Simulation summary

Q: What does HSE06 give for PtFeO₂ (space group No. 166)?
A: The density of states within about 0.2 eV of the Fermi level is 0.098 states/eV per atom, the spin polarisation near the Fermi level is -34.67 % and the largest spin moment on one atom is 4.126 μB.

Task: estimate the LDA result for the SrHF(101) surface (space group No. 129) (13.3 Å thick film) (remark: doubtful: it includes the strain energy of another functional's geometry).
Answer: surface energy 0.46 J/m²

Task: estimate the r²SCAN result for the HfZrSbAs(112̄0) surface (space group No. 187) (5.8 Å thick film).
Answer: density of states within about 0.2 eV of the Fermi level 0.439 states/eV per atom

Task: estimate the HSE06 result for a neutral Na vacancy in Fr₂NaAsBr₆ (space group No. 225) (40 atoms/cell).
Answer: calculated gap between filled and empty levels 0.000 eV

Q: What does r²SCAN give for Hf₄Ir₄Co₄Zn₃In (space group No. 215) (remark: doubtful: it includes the strain energy of another functional's geometry)?
A: The formation energy is -0.56 eV per atom.

Task: estimate the r2SCAN+D3(BJ)-ATM result for Lu on the vanadium site in scheelite ScVO₄ (1 of 8 replaced).
Answer: substitution energy 2.59 eV

Task: estimate the r²SCAN result for Al₃As₂Sb (space group No. 31).
Answer: volume 24.9 Å³ per atom

Task: estimate the rev-vdW-DF2 result for a sheet of N2SI2 (space group P21/c) (1 layer).
Answer: calculated band gap 1.47 eV

Q: What does PBEsol give for the Cd₃S₂Te(112̄0) surface (space group No. 156) (6.4 Å thick film)?
A: The electron affinity is 4.03 eV.

Task: estimate the TM result for the Bi₂S₂Se(010) surface (space group No. 71) (11.1 Å thick film) (remark: doubtful: it includes the strain energy of another functional's geometry).
Answer: surface energy 0.20 J/m²

Task: estimate the TM result for Cr4Ru (space group I4/m).
Answer: density of states within about 0.4 eV of the Fermi level 1.087 states/eV per atom

Task: estimate the PBEsol result for K on the Ba site in Ba₂NbIrO₆ (space group No. 225) (1 of 8 replaced).
Answer: calculated widest gap near the Fermi level 1.283 eV and calculated gap between filled and empty levels 0.000 eV

Task: estimate the r2SCAN+rVV10 result for the CoPSe(001) surface (space group No. 198) (11.0 Å thick film).
Answer: calculated band gap 0.30 eV

Q: What does PBEsol give for the EuCuGa₃(100) surface (space group No. 107) (8.4 Å thick film) (remark: not the ground state)?
A: The mean distance to the nearest neighbour is 2.567 Å, the distance between the film's outermost nuclei is 6.495 Å and the shortest distance between two atoms is 2.366 Å.

Task: estimate the HSE06 result for Ca₆La₃AlGa₂N₃ (space group No. 12).
Answer: density of states within about 0.4 eV of the Fermi level 0.603 states/eV per atom and energy of mixing from Ca2LaAlN and Ca2LaGaN in the P4/mmm structure 0.380 meV/atom

Q: What does r2SCAN+D3(BJ) give for an atomically thin sheet of CdSnSeTe (space group No. 160) (layer count 4)?
A: The density of states within about 0.2 eV of the Fermi level is 0.112 states/eV per atom.